A loss peak (mostly the umbrella of CH3 bonded to Si) in the infrared difference spectrum (after less before, reacting groups only, field normal to the surface, 20 cm-1 line width) of the step O-SiMe3* + SiH(NMe2)3 → O-SiH(NMe2)2* + SiMe3(NMe2) (earlier: SiMe3(NMe2) binds at O-H and loses NMe2 as HNMe2) on α-cristobalite SiO2(101) surface with 4.9 single silanol groups per nm² (A_cell = 1.6 nm²) was studied in r2SCAN+rVV10 (remark: not checked against measurements; the product may have lower forms), where its IR int. loss (normalized per cell, height-matched single line) equals 12 km/mol. Within r2SCAN+rVV10, a loss peak (mostly the O-H stretch of OH bonded to three Y) in the infrared difference spectrum (after less before, reacting groups only, field normal to the surface, 20 cm-1 line width) of the step O-H* + SiMe3(NMe2) → O-SiMe3* + HNMe2 on hydroxylated bixbyite Y2O3(111) surface with 3.1 bridging OH/nm² (A_cell = 1.9 nm²) (remark: not checked against measurements; the product may have lower forms) is found to have an IR int. loss (normalized per cell, height-matched single line) of 6.1 km/mol.